Calculated properties

Task: estimate the LAK on r2SCAN geometries result for a Zn atom (neighbours O at 1.92, 1.93, 1.96 and 2.08 Å; nearest metal Zn at 2.78 Å; 3.02 Å from the defect) at interstitial H (charge 0; as H on metal; nearest metals In at 2.2 Å, Ga at 2.7 Å, Ga at 2.9 Å, Zn at 3.0 Å and Zn at 3.0 Å) in a-InGaZnO (In:Ga:Zn = 1:3:2) (remark: a learned potential made the glass; the isotropic part lacks core polarization; this form is never the stable one in HSE06).
Answer: ⁶⁷Zn Fermi contact coupling constant -5.2 MHz, ⁶⁷Zn hyperfine principal value (smallest in magnitude) -5.0 MHz, intermediate-magnitude ⁶⁷Zn A-tensor principal component -5.3 MHz and principal value of A(⁶⁷Zn) with the largest magnitude -5.4 MHz